First-principles data

A (001) slab of Pd25Hf5Te8 (I4/m) was studied in r2SCAN (remark: on (001), next to Pd), where its dissociative adsorption barrier of gas-phase H2S (r2SCAN) equals 0.26 eV, its r2SCAN H2S* dissociation barrier equals 0.44 eV, its r2SCAN transition-state energy for H2S dissociation equals 0.26 eV and its EFS(H2S dissociation, adjacent fragments, r²SCAN) equals -0.11 eV. The (111) surface of L12 PtAu3 (Pm-3m) was studied in r2SCAN (remark: on (111), with the saddle 0.47 eV below the gas), where its dissociative adsorption barrier of gas-phase H2S (r2SCAN) equals 0.00 eV.